Computed values

HSE06 gives monoclinic RuInGa2 (space group P2_1/c) a computed E_gap of 0.66 eV.